Calculated properties

At the r2SCAN level, Sc5Se2 (C2/c) (face: (1 1 0)) shows a contribution of {110} to the surface area of the equilibrium crystal shape (ECS) of 14 %.